We ran LDA on Mg$_{2}$NiIr [Fm-3m, No. 225] and found that its D(E) averaged from about 0.2 eV below to about 0.2 eV above E$_{F}$ is 0.396 states/eV per atom and its Fermi velocity averaged over the Fermi surface is 6.518 10⁵ m/s. We ran LDA (VWN) on L12 PtPd3 [Pm-3m] and found that its D(E) averaged from about 0.2 eV below to about 0.2 eV above E$_{F}$ is 1.982 states/eV per atom and its Fermi velocity averaged over the Fermi surface is 2.753 10⁵ m/s. We ran r²SCAN on NbCu$_{3}$ [I4/mmm, No. 139] (constrained to the NbAl$_{3}$ lattice) and found that its D(E) averaged from about 0.2 eV below to about 0.2 eV above E$_{F}$ is 0.986 states/eV per atom and its Fermi velocity averaged over the Fermi surface is 2.767 10⁵ m/s. When ordered ZnS$_{0.25}$Se$_{0.5}$Te$_{0.25}$ [P4/mmm, No. 123] is calculated with LDA, the D(E) averaged from about 0.2 eV below to about 0.2 eV above E$_{F}$ is 0.317 states/eV per atom.